DFT results

| crystal | symmetry | functional | heat of formation [eV per atom] | experimental value |
|---|---|---|---|---|
| orthorhombic PtTe2 | Cmcm | r²SCAN+rVV10 | -0.36 | PtTe2 (P-3m1): formation enthalpy = -14 kcal/mol (298 K) |
| tetragonal LiRuSn4 | I4/mcm | DFT-r2SCAN | -0.23 | - |